DFT results

r²SCAN run on tetragonal Ni6GeSi in P4/mmm finished: average imaginary part of the interband relative permittivity (800–2500 nm) = 56
r²SCAN run on hexagonal Nd3Ni13B2 in P6/mmm finished: average imaginary part of the interband relative permittivity (800–2500 nm) = 53
r²SCAN run on orthorhombic Zr2AsPS2 in Imm2 finished: average imaginary part of the interband relative permittivity (800–2500 nm) = 8.1
r²SCAN run on hexagonal Mg2RhSi in P63/mmc finished: average imaginary part of the interband relative permittivity (800–2500 nm) = 16
r²SCAN run on tetragonal Mg2Rh2As in P4/mbm finished: average imaginary part of the interband relative permittivity (800–2500 nm) = 22
r²SCAN run on tetragonal Pd2Pt9Sb in P4/mmm finished: average imaginary part of the interband relative permittivity (800–2500 nm) = 75
r²SCAN+rVV10 run on rhombohedral LaScTe2 in R-3m finished: average imaginary part of the interband relative permittivity (800–2500 nm) = 6.4
r²SCAN run on orthorhombic Sc2Si3 in Fdd2 finished: average imaginary part of the interband relative permittivity (800–2500 nm) = 45
r²SCAN run on tetragonal TiRhPtSn in I-4m2 finished: average imaginary part of the interband relative permittivity (800–2500 nm) = 31
r²SCAN run on orthorhombic LiMgGe in Pmmn finished: average imaginary part of the interband relative permittivity (800–2500 nm) = 2.4
r²SCAN run on hexagonal FeCo5 in P-62m finished: average imaginary part of the interband relative permittivity (800–2500 nm) = 28
r²SCAN run on orthorhombic Mn2FeGe3 in Cmmm finished: average imaginary part of the interband relative permittivity (800–2500 nm) = 20